Computed values

compound & case & method & remark & result \\
\hline
In-Zn-O in the amorphous phase (In:Zn at. ratio 5:1) & O atom (neighbours Zn at 2.00 Å (which has 4 O), In at 2.03 Å (5 O), In at 2.23 Å (6 O), In at 2.39 Å (6 O); 2.11 Å from the defect) at an O vacancy (charge +2; the missing O was bonded to 4 In; nearest metals In at 1.8 Å, In at 2.4 Å, In at 2.9 Å, In at 3.0 Å and Zn at 3.2 Å) & HSE06 on r2SCAN geometries & such values missed their lab check; a learned potential made the glass & C_Q(¹⁷O) -1.78 MHz; quadrupolar asymmetry parameter η$_{Q}$ 0.18 \\
In-Ga-O in the amorphous phase (In:Ga at. ratio 1:1) & O atom (bonded to 1 In and 2 Ga; 2.49 Å from the defect) at an O vacancy holding one H (charge -1; as H on metal; the missing O was bonded to 1 In and 3 Ga; nearest metals In at 1.5 Å, Ga at 1.7 Å, Ga at 2.1 Å, Ga at 2.7 Å and Ga at 3.0 Å) & HSE06 on r2SCAN geometries & such values missed their lab check; a learned potential made the glass; metals trap two of the electrons, and in HSE06 such forms are almost never as stable as charge +1; includes a lasting rearrangement of the glass & C_Q(¹⁷O) 6.61 MHz \\
amorphous multicomponent oxide with In, Ga and Zn cations in a mole ratio of 2:1:3 & O atom (bonded to 1 In and 3 Zn; to 1 In and 4 Zn without the defect; 3.96 Å from the defect) at an O vacancy (charge +2; the missing O was bonded to 1 Ga and 3 Zn; nearest metals Zn at 2.2 Å, Ga at 2.2 Å, Zn at 2.2 Å, Zn at 2.6 Å and Ga at 3.2 Å) & HSE06 on r2SCAN geometries & such values missed their lab check; a learned potential made the glass; includes a lasting rearrangement of the glass & C_Q(¹⁷O) 2.10 MHz \\
amorphous In-Ga-Zn oxide (In:Ga:Zn = 1:3:2) & O atom (bonded to 2 Ga and 1 Zn; 3.29 Å from the defect) at interstitial H (charge -1; as H on metal; nearest metals Zn at 1.7 Å, Zn at 1.7 Å, Ga at 2.6 Å, Ga at 3.0 Å and Zn at 3.6 Å) & HSE06 on r2SCAN geometries & such values missed their lab check; a learned potential made the glass; usually not the lowest form at this charge & C_Q(¹⁷O) 4.29 MHz \\
amorphous InGaZnO4 (cooled at 3 K/ps) & O atom (bonded to 2 In and 1 Ga at 1.86 to 2.31 Å), defect-free, quenched sample 6 & r2SCAN with semicore states & such values missed their lab check; a learned potential made the glass & C_Q(¹⁷O) -2.92 MHz \\
amorphous In-Ga oxide (In:Ga = 1:5) & O atom (bonded to 3 Ga; 2.88 Å from the defect) at an O vacancy holding one H (charge +1; as H on metal; the missing O was bonded to 3 Ga; nearest metals Ga at 1.7 Å, Ga at 2.1 Å, Ga at 2.2 Å, Ga at 3.4 Å and Ga at 3.6 Å) & LAK on r2SCAN geometries & such values missed their lab check; a learned potential made the glass; the structure isn't a minimum in HSE06 & C_Q(¹⁷O) 6.58 MHz \\
amorphous In-Ga-Zn oxide (In:Ga:Zn = 3:2:1) & O atom (bonded to 2 In and 1 Ga; 3.00 Å from the defect) at an O vacancy holding one H (charge +1; as H on metal; the missing O was bonded to 3 In and 1 Ga; nearest metals In at 2.1 Å, In at 2.3 Å, In at 2.3 Å, Ga at 2.4 Å and Ga at 3.7 Å) & HSE06 on r2SCAN geometries & such values missed their lab check; a learned potential made the glass & C_Q(¹⁷O) 5.42 MHz \\
In-Zn-O in the amorphous phase (In:Zn at. ratio 2:1) & O atom (bonded to 3 In and 1 Zn; 3.15 Å from the defect) at an O vacancy (charge 0; the missing O was bonded to 3 In; nearest metals In at 1.6 Å, In at 2.0 Å, In at 2.1 Å, Zn at 3.6 Å and Zn at 3.6 Å) & r²SCAN & such values missed their lab check; a learned potential made the glass & C_Q(¹⁷O) 3.63 MHz; quadrupolar asymmetry parameter η$_{Q}$ 0.11 \\